{"formula": "Cl2O", "sg": "No. 44", "xc": "BSE on r2SCAN", "linear dichroism in O K-edge XAS [Mb]": 16.08, "BSE core-exciton binding energy of the first O K-edge peak [eV]": 3.8}
{"formula": "HfZr2O3", "sg": "No. 189", "xc": "r²SCAN", "density ρ [g/cc]": 8.91, "energy above the convex hull of competing phases [meV/atom]": 31, "cohesive energy of the solid [eV atom⁻¹]": 7.24}